Simulation summary

Crystal  System  Theory  Remark  Result
HfF4(100)  ligand transfer F* + SOCl2 → Cl* + SOFCl, which hands Cl to a top Hf atom (originally bonded to 6 F), 1.52 nm² cell  transition-state theory on RPBE//r2SCAN+rVV10  r2SCAN+rVV10 missed its lab check on barriers; a higher saddle may lie on the way; a lower path may exist; the products lie above the transition state  log10(rate/s⁻¹) per free site, from the gas at 1 Torr and 150 °C -13.9; log10(rate/s⁻¹) per free site, from the gas at 1 Torr and 250 °C -11.2; log10(rate/s⁻¹) per free site, from the gas at 1 Torr and 350 °C -9.3
H-Ge(100) surface (2×1, 1 H on each dimer atom)  etch step (*Ge)2(*GeH)GeH + HBr(g) → (*Ge)2GeHBr + *GeH2 (HBr breaking the Ge-Ge dimer bond), 1.28 nm² cell  transition-state theory on r2SCAN+rVV10  this method missed its lab check on barriers; a lower path may exist  log10(r/s⁻¹) for barrier crossing per vacant site from the gas at 1 Torr and 25 °C -13.4; log10(r/s⁻¹) for barrier crossing per vacant site from the gas at 1 Torr and 250 °C -6.3; log10(r/s⁻¹) for barrier crossing per vacant site from the gas at 1 Torr and 600 °C -2.4; base-10 logarithm of the first-order rate constant in s⁻¹ for reaction of the adsorbed reactant at 25 °C -6.6; base-10 logarithm of the first-order rate constant in s⁻¹ for reaction of the adsorbed reactant at 250 °C 1.4
H-covered silicon (001) surface with 2×1 periodicity, apart from the reaction site, containing one Ga atom in the nearest like top-layer site not bonded to the reaction site  reaction SiH2Cl2(g) → SiH2Cl* + Cl* (dissociative adsorption) at the two atoms of one dimer (bare Si and bare Si), no H on Ga, 2.36 nm² cell  transition-state theory on HSE06-D3(BJ)//r2SCAN+rVV10 with a ωB97M-V cluster correction  r2SCAN+rVV10 missed its lab check on barriers  log10(rate/s⁻¹) per free site from the gas at 1 Torr, 400 °C 4.0; log10(rate/s⁻¹) per free site from the gas at 1 Torr, 600 °C 3.4; log10(rate/s⁻¹) per free site from the gas at 1 Torr, 800 °C 3.1; log10(rate/s⁻¹) per free site from the gas at 1 Torr, 1000 °C 2.9; log₁₀ of the first-order rate constant for reaction from the adsorbed state, in s⁻¹, at 400 °C 10.8; log₁₀ of the first-order rate constant for reaction from the adsorbed state, in s⁻¹, at 600 °C 11.0
α-cristobalite SiO2(101), θ(F) = 4.9 nm⁻²  ligand transfer F* + Hhfac → hfac* + HF, which hands hfac to a top Si atom (originally bonded to 3 O and 1 F), 1.63 nm² cell  transition-state theory on RPBE//r2SCAN+rVV10  r2SCAN+rVV10 missed its lab check on barriers; the products lie above the transition state  log10(rate/s⁻¹) per free site, from the gas at 1 Torr and 150 °C -26.3; log10(rate/s⁻¹) per free site, from the gas at 1 Torr and 250 °C -21.5; log10(rate/s⁻¹) per free site, from the gas at 1 Torr and 350 °C -18.2
chlorine-passivated silicon (110) surface  reaction PH3(g) + Cl* → PH2* + HCl(g) (exchange with a surface group; the two bonds swap partners) at a surface Si atom, 1.25 nm² cell  transition-state theory on RPBE//r2SCAN+rVV10  not checked against measurements; includes the strain of a crowded layer  log10(rate/s⁻¹) per free site from the gas at 1 Torr, 400 °C -29.6; log10(rate/s⁻¹) per free site from the gas at 1 Torr, 600 °C -22.4; log10(rate/s⁻¹) per free site from the gas at 1 Torr, 800 °C -17.9; log10(rate/s⁻¹) per free site from the gas at 1 Torr, 1000 °C -14.7
otherwise H-covered Si(001)-2×1  reaction Si3H8(g) → Si2H5* + SiH3* (dissociative adsorption; Si2H5 goes to the Si atom and SiH3 to the Ge atom) at neighbouring atoms of two dimers in one row (bare Si and bare Ge), 2.36 nm² cell  transition-state theory on rev-vdW-DF2//r2SCAN+rVV10  r2SCAN+rVV10 missed its lab check on barriers; a lower path may exist  log10(rate/s⁻¹) per free site from the gas at 1 Torr, 400 °C 3.4; log10(rate/s⁻¹) per free site from the gas at 1 Torr, 600 °C 2.8; log10(rate/s⁻¹) per free site from the gas at 1 Torr, 800 °C 2.4; log10(rate/s⁻¹) per free site from the gas at 1 Torr, 1000 °C 2.2; log₁₀ of the first-order rate constant for reaction from the adsorbed state, in s⁻¹, at 400 °C 9.5; log₁₀ of the first-order rate constant for reaction from the adsorbed state, in s⁻¹, at 600 °C 10.1
β-Si3N4(0001) terminated with 6.0 NH2/nm² and 6.0 NH/nm²  etch step (*N)2(*NH)Si(NH2) + H2O(g) → (*N)(*NH)Si(NH2)(OH) + *NH (H2O breaking the Si-N back bond (to *N)), 1.50 nm² cell  transition-state theory on rev-vdW-DF2//r2SCAN+rVV10  r2SCAN+rVV10 missed its lab check on barriers; the saddle may be that of another motion  log10(rate/s⁻¹) per free site, from the gas at 1 Torr and 25 °C -28.9; log10(rate/s⁻¹) per free site, from the gas at 1 Torr and 250 °C -16.1; log10(rate/s⁻¹) per free site, from the gas at 1 Torr and 600 °C -9.1; log10 of the first-order rate constant in s⁻¹ for reaction of the adsorbed reactant at 25 °C -24.9; log10 of the first-order rate constant in s⁻¹ for reaction of the adsorbed reactant at 250 °C -9.4; log10 of the first-order rate constant in s⁻¹ for reaction of the adsorbed reactant at 600 °C -1.2
clean InN(0001)-2×2 with In adatoms  reaction H2O(g) → OH* + H* (dissociative adsorption; OH goes to the In rest atom and H to the In adatom) at an adatom and the nearest rest atom (bare In and bare In), 1.30 nm² cell  transition-state theory on rev-vdW-DF2//r2SCAN+rVV10  r2SCAN+rVV10 missed its lab check on barriers; its electronic state is in doubt  log10(rate/s⁻¹) per free site from the gas at 1 Torr, 400 °C 2.6; log10(rate/s⁻¹) per free site from the gas at 1 Torr, 550 °C 2.6; log10(rate/s⁻¹) per free site from the gas at 1 Torr, 700 °C 2.6
TiN(111), with a full layer of NH in the places of the next N  etch step *Ti + *NH2 + HF(g) → *Ti-F + NH3(g) (HF turning NH2 into NH3; once the site has reacted with 1 HF), 0.93 nm² cell  transition-state theory on r2SCAN+rVV10  not checked against measurements; the products lie above the transition state  log10(rate/s⁻¹) per free site, from the gas at 1 Torr and 250 °C 4.3; log10(rate/s⁻¹) per free site, from the gas at 1 Torr and 600 °C 3.5; log10 of the first-order rate constant in s⁻¹ for reaction of the adsorbed reactant at 25 °C 7.1; log10 of the first-order rate constant in s⁻¹ for reaction of the adsorbed reactant at 250 °C 9.1; log10 of the first-order rate constant in s⁻¹ for reaction of the adsorbed reactant at 600 °C 10.1
hydroxylated ZrO2 (monoclinic) (-111), 4.5 bridging OH/nm^2  reaction O-Hf(NMe2)3* + H2O → O-Hf(NMe2)2(OH)* + HNMe2 (co-reactant's ligand exchange; following O-H* + Hf(NMe2)4 → O-Hf(NMe2)3* + HNMe2; the grafted Hf is bonded to two O of the surface), 1.33 nm² cell  transition-state theory on HSE06-D3(BJ)//r2SCAN+rVV10  r2SCAN+rVV10 missed its lab check on barriers; the barrier may be largely the molecule's release from another site  log10(rate/s⁻¹) per free site from the gas at 1 Torr, 300 °C 0.6; log10(rate/s⁻¹) per free site from the gas at 1 Torr, 400 °C 0.8; log₁₀ of the first-order rate constant for reaction from the adsorbed state, in s⁻¹, at 100 °C -3.9; log₁₀ of the first-order rate constant for reaction from the adsorbed state, in s⁻¹, at 200 °C -0.4; log₁₀ of the first-order rate constant for reaction from the adsorbed state, in s⁻¹, at 300 °C 1.9; log₁₀ of the first-order rate constant for reaction from the adsorbed state, in s⁻¹, at 400 °C 3.5
clean Si(001)-2×1 with one P atom just underneath the site  reaction Si2H6(g) → Si2H5* + H* (dissociative adsorption) at the two atoms of one dimer (bare Si and bare Si), 2.36 nm² cell  transition-state theory on HSE06-D3(BJ)//r2SCAN+rVV10  r2SCAN+rVV10 missed its lab check on barriers; its electronic state is in doubt  log10(rate/s⁻¹) per free site from the gas at 1 Torr, 400 °C 4.4; log10(rate/s⁻¹) per free site from the gas at 1 Torr, 600 °C 4.0; log10(rate/s⁻¹) per free site from the gas at 1 Torr, 800 °C 3.7; log10(rate/s⁻¹) per free site from the gas at 1 Torr, 1000 °C 3.6; log₁₀ of the first-order rate constant for reaction from the adsorbed state, in s⁻¹, at 400 °C 9.4; log₁₀ of the first-order rate constant for reaction from the adsorbed state, in s⁻¹, at 600 °C 10.2
bare GaN(10-10) surface  reaction SiH4(g) → SiH3* + H* (dissociative adsorption; SiH3 goes to the N atom and H to the Ga atom) at two bonded surface atoms (bare Ga and bare N), 1.32 nm² cell  transition-state theory on RPBE//r2SCAN+rVV10  r2SCAN+rVV10 missed its lab check on barriers  log10(rate/s⁻¹) per free site from the gas at 1 Torr, 700 °C 0.5; log10(rate/s⁻¹) per free site from the gas at 1 Torr, 900 °C 0.9; log10(rate/s⁻¹) per free site from the gas at 1 Torr, 1100 °C 1.2
non-crystalline Al2O3 bearing 7.2 fluorine atoms per nm²  etch step *AlF2 + HF(g) → *AlF2-F + H (on 1 O) (HF splitting its H-F bond), at a site with one Al that starts bonded to F at 1.65, F at 1.72, O at 1.79 and O at 1.82 Å, 1.11 nm² cell  transition-state theory on rev-vdW-DF2//r2SCAN+rVV10  not checked against measurements; a higher saddle may lie on the way; a lower path may exist; one patch of a glass that a learned potential made; one site of one small amorphous model; the surface is metastable, as it has a lower form  log10(r/s⁻¹) for barrier crossing per vacant site from the gas at 1 Torr and 250 °C 2.1; log10(r/s⁻¹) for barrier crossing per vacant site from the gas at 1 Torr and 600 °C 2.2; base-10 logarithm of the first-order rate constant in s⁻¹ for reaction of the adsorbed reactant at 25 °C -2.8; base-10 logarithm of the first-order rate constant in s⁻¹ for reaction of the adsorbed reactant at 250 °C 3.9; base-10 logarithm of the first-order rate constant in s⁻¹ for reaction of the adsorbed reactant at 600 °C 7.4
bare Cu(111)  reaction SiH4 → SiH3* + H* (dissociative adsorption), 0.88 nm² cell  transition-state theory on RPBE//r2SCAN+rVV10  r2SCAN+rVV10 missed its lab check on barriers  log10(rate/s⁻¹) per free site from the gas at 1 Torr, 300 °C -1.0; log10(rate/s⁻¹) per free site from the gas at 1 Torr, 400 °C -0.4
adsorbate-free AlN(10-10)  etch step CH2F2(g) → CH2 (on 1 N) + 2 F (each on 1 Al) (CH2F2 breaking its C-F bond), 0.93 nm² cell  transition-state theory on HSE06-D3(BJ)//r2SCAN+rVV10  not checked against measurements  log10(r/s⁻¹) for barrier crossing per vacant site from the gas at 1 Torr and 250 °C -0.6; log10(r/s⁻¹) for barrier crossing per vacant site from the gas at 1 Torr and 600 °C 0.5; base-10 logarithm of the first-order rate constant in s⁻¹ for reaction of the adsorbed reactant at 25 °C -4.5; base-10 logarithm of the first-order rate constant in s⁻¹ for reaction of the adsorbed reactant at 250 °C 3.0; base-10 logarithm of the first-order rate constant in s⁻¹ for reaction of the adsorbed reactant at 600 °C 7.0
amorphous Si2N2O surface with 1.7 NH2/nm², 3.4 OH/nm² and 3.4 NH/nm²  etch step (*NH)2(*O)Si(OH) + H2O(g) → (*NH)(*O)Si(OH)2 + *NH2 (H2O breaking the Si-N back bond), at the Si that starts bonded to O at 1.62, O at 1.66, N at 1.70 and N at 1.73 Å, whose 1.73 Å bond breaks, 1.18 nm² cell  transition-state theory on RPBE//r2SCAN+rVV10  r2SCAN+rVV10 missed its lab check on barriers; its edge-sharing tetrahedra may be unusually reactive; one patch of a glass that a learned potential made; one site of one small amorphous model; the surface is metastable, as it has a lower form  log10(r/s⁻¹) for barrier crossing per vacant site from the gas at 1 Torr and 25 °C -19.1; log10(r/s⁻¹) for barrier crossing per vacant site from the gas at 1 Torr and 250 °C -10.3; log10(r/s⁻¹) for barrier crossing per vacant site from the gas at 1 Torr and 600 °C -5.6; base-10 logarithm of the first-order rate constant in s⁻¹ for reaction of the adsorbed reactant at 25 °C -12.2; base-10 logarithm of the first-order rate constant in s⁻¹ for reaction of the adsorbed reactant at 250 °C -1.9
Sc-substituted GaN(0001) (one Sc at the closest equivalent top-layer position with no bond to the reaction site, surface otherwise H-covered)  reaction NH3(g) + CH3* → NH2* + CH4(g) (exchange with a surface group; the molecule's H atom bonds to the surface group's C atom, and the rest of the molecule stays on the surface) at a surface Ga atom, H on three top atoms in four, a neighbouring Ga bears H, 1.05 nm² cell  transition-state theory on rev-vdW-DF2//r2SCAN+rVV10  not checked against measurements; the barrier may be largely the molecule's release from another site; the surface rearranged as it relaxed  log10(rate/s⁻¹) per free site from the gas at 1 Torr, 700 °C -1.7; log10(rate/s⁻¹) per free site from the gas at 1 Torr, 900 °C -1.1; log10(rate/s⁻¹) per free site from the gas at 1 Torr, 1100 °C -0.6; log₁₀ of the first-order rate constant for reaction from the adsorbed state, in s⁻¹, at 700 °C 5.6; log₁₀ of the first-order rate constant for reaction from the adsorbed state, in s⁻¹, at 900 °C 6.9; log₁₀ of the first-order rate constant for reaction from the adsorbed state, in s⁻¹, at 1100 °C 7.8
otherwise H-terminated 4H-SiC(0001) with bilayer steps  reaction SiCl3CH3(g) → SiCl2CH3* + Cl* (dissociative adsorption; SiCl2CH3 goes to the C atom and Cl to the Si atom) at an atom of a step's edge and a top atom bonded to it (bare C and bare Si), 2.62 nm² cell  transition-state theory on r2SCAN+rVV10  this method missed its lab check on barriers  log10(rate/s⁻¹) per free site from the gas at 1 Torr, 1100 °C 1.3; log10(rate/s⁻¹) per free site from the gas at 1 Torr, 1350 °C 1.3; log10(rate/s⁻¹) per free site from the gas at 1 Torr, 1600 °C 1.3; log₁₀ of the first-order rate constant for reaction from the adsorbed state, in s⁻¹, at 1100 °C 10.5; log₁₀ of the first-order rate constant for reaction from the adsorbed state, in s⁻¹, at 1350 °C 10.7; log₁₀ of the first-order rate constant for reaction from the adsorbed state, in s⁻¹, at 1600 °C 10.8
H:In0.5Ga0.5P(001)-2×2  reaction Zn(CH3)2(g) + H* → ZnCH3* + CH4(g) (exchange with a surface group; the molecule's C atom bonds to the surface group's H atom, and the rest of the molecule stays on the surface) at a surface P atom, one H on each dimer, 1.28 nm² cell  transition-state theory on r2SCAN+rVV10  not checked against measurements; one random arrangement of the alloy  log10(rate/s⁻¹) per free site from the gas at 1 Torr, 400 °C -0.3; log10(rate/s⁻¹) per free site from the gas at 1 Torr, 550 °C 0.2; log10(rate/s⁻¹) per free site from the gas at 1 Torr, 700 °C 0.6; log₁₀ of the first-order rate constant for reaction from the adsorbed state, in s⁻¹, at 400 °C 6.5; log₁₀ of the first-order rate constant for reaction from the adsorbed state, in s⁻¹, at 550 °C 7.7; log₁₀ of the first-order rate constant for reaction from the adsorbed state, in s⁻¹, at 700 °C 8.5
δ-ZnCl2(100)  ligand transfer Cl* + Al(CH3)3 → CH3* + AlCl(CH3)2, which hands CH3 to a top Zn atom (originally bonded to 4 Cl), 1.82 nm² cell  transition-state theory on r2SCAN+rVV10  this method missed its lab check on barriers; the products lie above the transition state  log10(rate/s⁻¹) per free site, from the gas at 1 Torr and 150 °C -0.8; log10(rate/s⁻¹) per free site, from the gas at 1 Torr and 250 °C -0.8; log10(rate/s⁻¹) per free site, from the gas at 1 Torr and 350 °C -0.7; log10 of the first-order rate constant in s⁻¹ for reaction of the adsorbed reactant at 150 °C 6.2; log10 of the first-order rate constant in s⁻¹ for reaction of the adsorbed reactant at 250 °C 7.1; log10 of the first-order rate constant in s⁻¹ for reaction of the adsorbed reactant at 350 °C 7.8